Compound	Theory	Remark	Site-to-site spread (SD) of the lowest single-jump vacancy barrier, q = +2 [eV]
O-site vacancy in the amorphous phase of InGaZnO4	DD-PBE0	a learned potential made the glass; not checked against measurements	0.28